We ran r2SCAN+rVV10 with HSE06 band edges on P21/m TiS3(10-1) on P42/mnm SnO2(110) and found that its VBM of the film relative to the substrate is 3.08 eV and its CBM of the film relative to the substrate is 1.32 eV.
We ran r2SCAN+rVV10 with HSE06 band edges on La3TaO7(001)/Rb2O(110) and found that its VBM of the film relative to the substrate is -1.42 eV and its CBM of the film relative to the substrate is 0.766 eV.
We ran r2SCAN+rVV10 with HSE06 band edges on cubic PbTiO3(100)/TlBiS2(01-12) and found that its VBM of the film relative to the substrate is -1.57 eV and its CBM of the film relative to the substrate is 0.742 eV.
We ran r2SCAN+rVV10 with HSE06 band edges on R-3m SnSb2Te4(0001) on F-43m InP(111)B and found that its VBM of the film relative to the substrate is 0.0128 eV and its CBM of the film relative to the substrate is -1.15 eV.
We ran r2SCAN+rVV10 with HSE06 band edges on Pb2OClF(010)/AlInP2(112) [zincblende (110)], lattice match 4 and found that its VBM of the film relative to the substrate is -1.76 eV and its CBM of the film relative to the substrate is -0.612 eV.
We ran r2SCAN+rVV10 with HSE06 band edges on CaTiO3(010)/Ba2TiSi2O8(100) and found that its VBM of the film relative to the substrate is 1.15 eV and its CBM of the film relative to the substrate is -0.787 eV.
When Ca2Ta2O7(110)/HfS3(001) is calculated with r2SCAN+rVV10 with HSE06 band edges, the VBM of the film relative to the substrate is 0.657 eV and the CBM of the film relative to the substrate is 2.43 eV.
When SiO2(100) (P41212)/ZnSnAs2(110) is calculated with r2SCAN+rVV10 with HSE06 band edges, the VBM of the film relative to the substrate is -3.42 eV and the CBM of the film relative to the substrate is 3.49 eV.
We ran r2SCAN+rVV10 with HSE06 band edges on Ba2TiO4(001)/SrTiO3(100) and found that its VBM of the film relative to the substrate is -0.0838 eV and its CBM of the film relative to the substrate is 2.35 eV.
We ran r2SCAN+rVV10 with HSE06 band edges on NbRuSb(110)/SrS(100), lattice match 2 and found that its VBM of the film relative to the substrate is 2.08 eV and its CBM of the film relative to the substrate is -0.341 eV.
We ran r2SCAN+rVV10 with HSE06 band edges on CrSBr(001)/tetragonal BaTiO3(110) and found that its VBM of the film relative to the substrate is 0.00482 eV and its CBM of the film relative to the substrate is -1.55 eV.
We ran r2SCAN+rVV10 with HSE06 band edges on CaMg2N2(0001)/Nb2O5(001) and found that its VBM of the film relative to the substrate is 2.71 eV and its CBM of the film relative to the substrate is 1.91 eV.
We ran r2SCAN+rVV10 with HSE06 band edges on hexagonal ZnS(10-10) [4H polytype]/SrV2O6(100) and found that its VBM of the film relative to the substrate is 3.06 eV and its CBM of the film relative to the substrate is 2.30 eV.
We ran r2SCAN+rVV10 with HSE06 band edges on InGaN2(100) [wurtzite (11-20)]/SrSnO3(010) and found that its VBM of the film relative to the substrate is 1.99 eV and its CBM of the film relative to the substrate is 0.0121 eV.
We ran r2SCAN+rVV10 with HSE06 band edges on Na2PtO2(001)/YCrO3(001) and found that its VBM of the film relative to the substrate is 0.308 eV and its CBM of the film relative to the substrate is -0.937 eV.
When Pnma SrY2O4(001) on R-3c AlF3(11-20) is calculated with r2SCAN+rVV10 with HSE06 band edges, the VBM of the film relative to the substrate is 4.69 eV and the CBM of the film relative to the substrate is -0.753 eV.
We ran r2SCAN+rVV10 with HSE06 band edges on TiS2(0001)/La2O2Se(0001) and found that its VBM of the film relative to the substrate is -0.300 eV and its CBM of the film relative to the substrate is -2.95 eV.
When PbSe(110)/cubic ZnS(110) is calculated with r2SCAN+rVV10 with HSE06 band edges, the VBM of the film relative to the substrate is 1.22 eV and the CBM of the film relative to the substrate is -1.88 eV.
When BaTiSi3O9(0001)/CrBr3(0001) is calculated with r2SCAN+rVV10 with HSE06 band edges, the VBM of the film relative to the substrate is -0.193 eV and the CBM of the film relative to the substrate is 1.87 eV.
When ScAlO3(001)/Cs2TeCl6(110) is calculated with r2SCAN+rVV10 with HSE06 band edges, the VBM of the film relative to the substrate is 0.102 eV and the CBM of the film relative to the substrate is 3.45 eV.
We ran r2SCAN+rVV10 with HSE06 band edges on Ba2NF(0001)/Y2SiO5(10-1) and found that its VBM of the film relative to the substrate is 3.84 eV and its CBM of the film relative to the substrate is -0.879 eV.
When ScAl3C3(10-10)/rhombohedral MoS2(0001) is calculated with r2SCAN+rVV10 with HSE06 band edges, the VBM of the film relative to the substrate is 1.13 eV and the CBM of the film relative to the substrate is 0.451 eV.
We ran r2SCAN+rVV10 with HSE06 band edges on RuSi(100)/MgAl2Se4(0001) and found that its VBM of the film relative to the substrate is 1.08 eV and its CBM of the film relative to the substrate is -0.185 eV.
We ran r2SCAN+rVV10 with HSE06 band edges on La2Zr2O7(110)/ScNiSb(110) and found that its VBM of the film relative to the substrate is -3.89 eV and its CBM of the film relative to the substrate is 1.30 eV.